{"compound": "HfZrS2Se2", "space_group": "Cm", "method": "MACE-MPA-0+D3(BJ) (machine-learned potential)", "mean atomic volume [A^3/atom]": 23.0}
{"compound": "MoSTe", "space_group": "P3m1", "system": "neutral Mo vacancy (site 4 of 4), 36-atom cell, from the pure elements", "method": "PET-OMat-S (machine-learned potential)", "remark": "doubtful: it includes the strain energy of another functional's geometry", "defect formation energy [eV]": 2.27}